First-principles data

Calculations on Br4Cd3Cl2 (P-1, no. 2) with PET-OMat-S+D3(BJ) (machine-learned potential) yield a lowest ω_opt(Γ) (< 0 if imaginary) of 40.17 cm⁻¹.
Calculations on a (100)-oriented surface of Li2Sn5 (P4/mbm, no. 127) (5.1 Å thin film) with PBEsol yield a density of states N(E) averaged over approximately EF ± 0.2 eV of 0.442 states/eV per atom.
With r2SCAN, we obtain for In5GaSb6 (Cm) a mean atomic volume of 34 Å^3/atom.
With PET-OMat-S (machine-learned potential), we obtain for a (010)-oriented surface of Ge2MoSi4W2 (C2/m, no. 12) (4.6 Å thin film) a γ_surf of 1.8 J/m2.
Calculations on the neutral point defect Au_Li (next to 8 Li) in AuLi3 (Fm-3m, no. 225) (32-site supercell) with PBEsol yield an average outward displacement of the defect's nearest neighbors of -0.061 Å and a largest host-atom relaxation distance of 0.061 Å.
Calculations on CuRh2O4 (Fd-3m) with PBEsol (remark: doubtful) yield a density of states N(E) averaged over approximately EF ± 0.4 eV of 0.643 states/eV per atom and a spin polarization around the Fermi energy of -27.70 %.
With HSE06, we obtain for GeO8Si2Sn (Pm, no. 6) a calculated largest gap near EF of 4.304 eV and a calculated HOMO-LUMO energy gap ΔEHL of 4.304 eV.
With PBE+D3, we obtain for LiAgGa2Te4 (I-4) a highest Γ-point phonon frequency of the simulation cell of 334.7 cm⁻¹.
With PBEsol, we obtain for a (10-10)-oriented surface of CHf2O (R-3m, no. 166) (4.7 Å thin film) an average nearest-neighbor distance of 2.116 Å, a slab thickness between the outermost nuclei of 4.412 Å and a closest atom–atom distance of 1.977 Å.
With r2SCAN, we obtain for a (0001)-oriented surface of elemental bismuth-I (15.5 Å thin film) a γ_surf of 0.2 J/m2. In the lab, Bi (phase not stated) shows a mean surface energy of 0.5 J/m² (513 K).
Calculations on a (110)-oriented surface of B2 ruthenium monoaluminide (10.6 Å thin film) with PBE yield a work function Φ of 4.7 eV.
Calculations on HfI4 (hafnium(IV) iodide) (P2/c, no. 13) with PBE+D3(BJ) yield a cell parameter a of 7.155 Å, a length of lattice vector b of 8.345 Å, a length of lattice vector c of 6.994 Å, a density of 5.750 g/cm³, an average nearest-neighbor distance of 2.761 Å and an angle β between the conventional lattice vectors a and c of 108.4 °. In experiments on HfI4 (C2/c), the density is 5.6 g/cm³.
With PBEsol, we obtain for a (010)-oriented surface of Li2TiO3 (lithium metatitanate) (Immm, no. 71) (5.9 Å thin film) an average nearest-neighbor distance of 1.920 Å, a slab thickness between the outermost nuclei of 4.232 Å and a closest atom–atom distance of 1.854 Å.
Calculations on the point defect Zn_Ga (next to 4 As) in Al2As2Ga3P3 (Cm, no. 8) (1 of 9 replaced) with LAK yield a calculated largest gap near EF of 1.624 eV and a calculated HOMO-LUMO energy gap ΔEHL of 0.000 eV.
With PET-OMat-S (machine-learned potential), we obtain for GeSi2C2Sn (P3m1) an elastic stiffness constant C44 of 54.20 GPa.
With MACE-MPA-0 (machine-learned potential), we obtain for Al3InP3As (Amm2) a mean atomic volume of 23 Å^3/atom.